Computed values

compound  case  theory  remark  absolute IR intensity A per cell (E-field perpendicular to the surface) [km/mol]
α-cristobalite SiO2(101) with 4.9 single silanols per nm²  band of the bend of CH bonded to two C and Hf (mixed with the C-C stretch of CH bonded to two C and Hf; the highest in wavenumber of 5 such; 2 modes per cell) at the reacting site before the step O-Hf(C5H5)(OH)2* + H2O → O-Hf(OH)3* + CpH (earlier: HfCp(NMe2)3 binds at O-H and loses NMe2 as HNMe2, then H2O replaces the grafted group's NMe2 with OH, releasing HNMe2 (twice)), 1.6 nm² cell  PBEsol  not checked against measurements  0.8
H-terminated Si(100)-(2×1) (one H per dimer atom)  band of the skeletal bend at CH bonded to two C and Hf (the 2nd highest in wavenumber of 3 such; 2 modes per cell) at the reacting site after the step Si-H* + Hf(MeCp)2Me(OMe) → Si-Hf(MeCp)2(OMe)* + CH4, cell area 1.2 nm²  PBEsol  not checked against measurements; the product may have lower forms  0.1
hydroxylated m-HfO2(-111) with 2.3 terminal and 2.3 bridging OH groups per nm²  band of the C-H stretch of CH2 bonded to C and Ga (the lower in wavenumber of 2 such; one mode per cell) at the reacting site after the step O-H* + GaEt3 → O-GaEt2* + C2H6, cell area 1.3 nm²  r2SCAN+rVV10  not checked against measurements; the product may have lower forms  12
iridium(111) carrying a quarter monolayer of oxygen in fcc hollows, (2×2)  band of the symmetric C-H stretch of CH3 bonded to C (one mode per cell) at the reacting site after the step Ru(EtCp)2 → C14H17Ru* + H* (Ru(EtCp)2 dissociates at a C-H bond of an ethyl's CH3), cell area 1.0 nm²  PBEsol  not checked against measurements; the product may have lower forms  1.4